{"formula": "ZrO2", "case": "(100) film, about 7 Å thick", "xc": "r²SCAN", "ionization energy [eV]": 7.8}
{"formula": "monoclinic In₃Al₂GaN₆", "sg": "Cm", "case": "(010) surface, 14.9 Å film", "xc": "PBEsol", "ionization energy [eV]": 5.2}